Computed values

Task: estimate the r2SCAN+SOC result for ordered NaIn0.5Al0.5S2 (I-4).
Answer: hole conductivity effective mass (directional harmonic mean) 0.813 m₀

Q: What does r2SCAN give for ordered Sc0.25Ga0.25Al0.5N (P-42m)?
A: The hole conductivity effective mass (directional harmonic mean) is 2.268 m₀.